Simulation summary

* V_O near the interface of Al₂O₃ with cation-terminated In₀.₅Ga₀.₅As(001), 0.8 Å into the amorphous Al2O3 from interface 2, the lower cation-terminated (001) face of In0.5Ga0.5As against Al2O3, at a site bonded to 1 Al + 1 Ga + 1 In: HISS (remark: one site in one model; one charge is only metastable; includes a wider rearrangement of the stack; the same calculation in HSE06 missed its lab check) trap energy ET − EV for the +1/0 transition, with respect to the In₀.₅Ga₀.₅As valence band -0.07 eV, trap energy ET − EV for the 0/-1 transition, with respect to the In₀.₅Ga₀.₅As valence band 1.16 eV, trap energy ET − EV for the 0/-2 transition, with respect to the In₀.₅Ga₀.₅As valence band 1.18 eV, trap energy ET − EV for the -1/-2 transition, with respect to the In₀.₅Ga₀.₅As valence band 1.20 eV